First-principles data

| Formula | Space group | Functional | Remark | Result |
|---|---|---|---|---|
| ScGaAl | No. 62 | r²SCAN | - | elastic stiffness C44 63.1 GPa; elastic stiffness C55 60.6 GPa; elastic stiffness C66 72.8 GPa |
| MoNCl3 (molybdenum(VI) nitride trichloride) | No. 2 | r2SCAN+rVV10 | - | elastic stiffness C11 17.5 GPa; elastic stiffness C12 8.4 GPa; elastic stiffness C13 8.9 GPa; elastic stiffness C22 30.8 GPa; elastic stiffness C23 12.2 GPa; elastic stiffness C33 29.6 GPa |
| BaCa2P2 | No. 164 | r2SCAN+rVV10 | - | elastic stiffness C11 76.8 GPa; elastic stiffness C12 34.4 GPa; elastic stiffness C13 29.0 GPa; elastic stiffness C33 58.9 GPa; elastic stiffness C44 33.9 GPa; elastic stiffness C14 -2.8 GPa |
| Mn6FeZnN2 | No. 123 | r²SCAN | - | elastic stiffness C11 256 GPa; elastic stiffness C12 60.3 GPa; elastic stiffness C13 60.3 GPa; elastic stiffness C33 246 GPa; elastic stiffness C44 78.2 GPa; elastic stiffness C66 77.9 GPa |
| C3H6N2O4 | No. 14 | r2SCAN+rVV10 | - | elastic stiffness C44 3.8 GPa; elastic stiffness C55 10.8 GPa; elastic stiffness C66 5.3 GPa; elastic stiffness C15 1.8 GPa; elastic stiffness C25 0.3 GPa; elastic stiffness C35 -7.2 GPa |
| Ba2Sr5Ca4 | No. 12 | r²SCAN | - | elastic stiffness C44 10.1 GPa; elastic stiffness C55 7.6 GPa; elastic stiffness C66 2.3 GPa; elastic stiffness C15 2.1 GPa; elastic stiffness C25 4.8 GPa; elastic stiffness C35 -5.6 GPa |
| Mg13Ir | No. 12 | r²SCAN | - | elastic stiffness C46 5.0 GPa |
| C7H8ClN3O4 | No. 9 | r2SCAN+rVV10 | - | elastic stiffness C44 8.8 GPa; elastic stiffness C55 10.1 GPa; elastic stiffness C66 12.0 GPa; elastic stiffness C15 5.1 GPa; elastic stiffness C25 -0.4 GPa; elastic stiffness C35 7.2 GPa |
| ZrRh2IrB | No. 123 | r²SCAN | - | elastic stiffness C11 424 GPa; elastic stiffness C12 155 GPa; elastic stiffness C13 153 GPa; elastic stiffness C33 472 GPa; elastic stiffness C44 92.2 GPa; elastic stiffness C66 86.1 GPa |
| Ti4Ta2Ga3C3 | No. 15 | r²SCAN | - | elastic stiffness C44 134 GPa; elastic stiffness C55 134 GPa; elastic stiffness C66 132 GPa; elastic stiffness C15 0.1 GPa; elastic stiffness C25 0.0 GPa; elastic stiffness C35 -0.3 GPa |
| Ca2Y | No. 63 | r²SCAN | - | elastic stiffness C11 47.2 GPa; elastic stiffness C12 18.2 GPa; elastic stiffness C13 8.9 GPa; elastic stiffness C22 43.7 GPa; elastic stiffness C23 8.7 GPa; elastic stiffness C33 50.1 GPa |
| K3NaMo2O8 | No. 15 | r²SCAN | - | elastic stiffness C44 16.3 GPa; elastic stiffness C55 13.1 GPa; elastic stiffness C66 19.6 GPa; elastic stiffness C15 3.2 GPa; elastic stiffness C25 3.8 GPa; elastic stiffness C35 4.8 GPa |
| Sc3MgRh4 | R-3m | r²SCAN | - | elastic stiffness C11 228 GPa; elastic stiffness C12 101 GPa; elastic stiffness C13 105 GPa; elastic stiffness C33 223 GPa; elastic stiffness C44 68.9 GPa; elastic stiffness C14 6.5 GPa |
| HfO2 (hafnium(IV) oxide) | No. 60 | r²SCAN | - | elastic stiffness C44 65.1 GPa; elastic stiffness C55 110 GPa; elastic stiffness C66 108 GPa |
| Y2IrO6 | No. 136 | r²SCAN | - | elastic stiffness C11 203 GPa; elastic stiffness C12 155 GPa; elastic stiffness C13 123 GPa; elastic stiffness C33 337 GPa; elastic stiffness C44 51.5 GPa; elastic stiffness C66 143 GPa |
| LaTa3O9 | P21/m | r²SCAN | - | elastic stiffness C46 -2.1 GPa |
| Hf4MoS | C2/m | r²SCAN | - | elastic stiffness C46 -0.8 GPa |
| ZrFe5Al7 | No. 44 | r²SCAN | - | elastic stiffness C44 70.8 GPa; elastic stiffness C55 68.3 GPa; elastic stiffness C66 80.5 GPa |
| Sr2BiV3O11 | No. 2 | r²SCAN | - | elastic stiffness C11 140 GPa; elastic stiffness C12 37.9 GPa; elastic stiffness C13 47.3 GPa; elastic stiffness C22 128 GPa; elastic stiffness C23 44.4 GPa; elastic stiffness C33 107 GPa |
| LaAl3Ge3 | No. 148 | r²SCAN | - | elastic stiffness C15 -10.4 GPa |
| YbRhAl | Pnma | r²SCAN | - | elastic stiffness C44 52.6 GPa; elastic stiffness C55 37.7 GPa; elastic stiffness C66 33.5 GPa |
| BaCaNi | P21/m | r2SCAN+rVV10 | elastically unstable | elastic stiffness C46 0.8 GPa |
| EuZn13 | No. 226 | r²SCAN | - | elastic stiffness C11 182 GPa; elastic stiffness C12 40.2 GPa; elastic stiffness C44 50.1 GPa |
| Tb10B2Br15 | P-1 | r2SCAN+rVV10 | - | elastic stiffness C11 74.7 GPa; elastic stiffness C12 14.9 GPa; elastic stiffness C13 13.0 GPa; elastic stiffness C22 54.9 GPa; elastic stiffness C23 25.1 GPa; elastic stiffness C33 59.2 GPa |